Simulation summary

Task: estimate the rev-vdW-DF2 result for the reaction Hf(cyclo[CCHCHCHCH])* → Hf* + cyclo[CCHCHCHCH]* on Hf/N-terminated HfN(100) (remark: DFT didn't follow the whole path).
Answer: Hf-C bond length in the transition state (breaking bond) 4.13 Å, magnitude of the TS imaginary frequency with the slab atoms held fixed 60 1/cm, net charge on the adsorbate at the saddle point (Bader partitioning) -1.03 e and ZPVE correction to the forward barrier height -0.08 eV